* Li$_{2}$ZnGeO$_{4}$ (Pc, no. 7), element: Ge: r2SCAN+rVV10, harmonic RMS displacement of Ge along one axis at 298 K (r2SCAN+rVV10) 0.072 Å
* GeIr2Se2S (P21), element: Ge: r2SCAN+rVV10, harmonic RMS displacement of Ge along one axis at 298 K (r2SCAN+rVV10) 0.058 Å